B3ScTi [Cmcm] | r2SCAN meta-GGA | partial DOS of Sc 3d states at EF per eV and Sc atom 0.55 | partial DOS of Ti 3d states at EF per eV and Ti atom 0.84 | partial DOS of B 2p states at EF per eV and B atom 0.090
Au2Ca5Sb [I4/mcm] | r2SCAN meta-GGA | partial DOS of Ca 3d states at EF per eV and Ca atom 0.45 | partial DOS of Au 5d states at EF per eV and Au atom 0.031 | partial DOS of Sb 5s states at EF per eV and Sb atom 0.007 | partial DOS of Sb 5p states at EF per eV and Sb atom 0.11
CuMn5Te8 [F-43m] | r2SCAN+rVV10 | partial DOS of Cu 3d states at EF per eV and Cu atom 0.14 | partial DOS of Mn 3d states at EF per eV and Mn atom 0.17 | partial DOS of Te 5s states at EF per eV and Te atom 0.010 | partial DOS of Te 5p states at EF per eV and Te atom 0.46
Hf2IrMo [P4/mmm] | r2SCAN meta-GGA | partial DOS of Hf 5d states at EF per eV and Hf atom 0.32 | partial DOS of Mo 4d states at EF per eV and Mo atom 1.24 | partial DOS of Ir 5d states at EF per eV and Ir atom 0.41
CuMnPtZn [F-43m] | r2SCAN meta-GGA | partial DOS of Mn 3d states at EF per eV and Mn atom 0.32 | partial DOS of Pt 5d states at EF per eV and Pt atom 0.19 | partial DOS of Cu 3d states at EF per eV and Cu atom 0.083 | partial DOS of Zn 3d states at EF per eV and Zn atom 0.006
delta′-niobium nitride [P6_3/mmc] | r2SCAN meta-GGA | partial DOS of Nb 4d states at EF per eV and Nb atom 0.28 | partial DOS of N 2p states at EF per eV and N atom 0.046
Ga4NiRu2Y [R-3m] | r2SCAN meta-GGA | partial DOS of Y 4d states at EF per eV and Y atom 0.80 | partial DOS of Ni 3d states at EF per eV and Ni atom 0.47 | partial DOS of Ru 4d states at EF per eV and Ru atom 0.89 | partial DOS of Ga 4s states at EF per eV and Ga atom 0.037 | partial DOS of Ga 4p states at EF per eV and Ga atom 0.25
CoLa8NiRh2 [Cmmm] | r2SCAN meta-GGA | partial DOS of La 5d states at EF per eV and La atom 0.88 | partial DOS of La 4f states at EF per eV and La atom 0.083 | partial DOS of Co 3d states at EF per eV and Co atom 0.25 | partial DOS of Ni 3d states at EF per eV and Ni atom 0.16 | partial DOS of Rh 4d states at EF per eV and Rh atom 0.14
Cu4Au3Al [P4/mmm] | r2SCAN meta-GGA | partial DOS of Cu 3d states at EF per eV and Cu atom 0.097 | partial DOS of Au 5d states at EF per eV and Au atom 0.074 | partial DOS of Al 3p states at EF per eV and Al atom 0.27
V5Fe4P4 [I4/m] | r2SCAN meta-GGA | partial DOS of V 3d states at EF per eV and V atom 0.58 | partial DOS of Fe 3d states at EF per eV and Fe atom 0.52 | partial DOS of P 3p states at EF per eV and P atom 0.045
NZr2 [P-3m1] | r2SCAN meta-GGA | partial DOS of Zr 4d states at EF per eV and Zr atom 0.78 | partial DOS of N 2p states at EF per eV and N atom 0.11
Ba2NiP2 [C2/m] | r2SCAN+rVV10 | partial DOS of Ba 5d states at EF per eV and Ba atom 0.25 | partial DOS of Ni 3d states at EF per eV and Ni atom 1.24 | partial DOS of P 3p states at EF per eV and P atom 0.48
Ag3InMg [P2_1/c] | r2SCAN meta-GGA | partial DOS of Ag 4d states at EF per eV and Ag atom 0.041 | partial DOS of In 5s states at EF per eV and In atom 0.10 | partial DOS of In 5p states at EF per eV and In atom 0.53
quadruple perovskite Cu3Mn4O12Sm [Im-3] | r2SCAN+U | partial DOS of Sm 5d states at EF per eV and Sm atom 0.004 | partial DOS of Cu 3d states at EF per eV and Cu atom 0.050 | partial DOS of Mn 3d states at EF per eV and Mn atom 0.39 | partial DOS of O 2p states at EF per eV and O atom 0.076
Al7Sr2 [P-3m1] | r2SCAN meta-GGA | partial DOS of Sr 4d states at EF per eV and Sr atom 0.50 | partial DOS of Al 3p states at EF per eV and Al atom 0.30
O2Sb3Sr7 [I4/mmm] | r2SCAN+rVV10 | partial DOS of Sr 4d states at EF per eV and Sr atom 0.43 | partial DOS of Sb 5s states at EF per eV and Sb atom 0.005 | partial DOS of Sb 5p states at EF per eV and Sb atom 0.056 | partial DOS of O 2p states at EF per eV and O atom 0.015